When HfBa<sub>6</sub>O<sub>8</sub> (space group Fm-3m, cubic) is calculated with r2SCAN meta-GGA, the Ba-projected mean phonon frequency is 96 1/cm, the Hf-projected mean phonon frequency is 146 1/cm and the O-projected mean phonon frequency is 303 1/cm. When GaSr<sub>2</sub>SbS<sub>5</sub> (space group Cmc2<sub>1</sub>, orthorhombic) is calculated with r2SCAN meta-GGA, the maximum clamped-ion Pockels coefficient is 1.14 pm/V.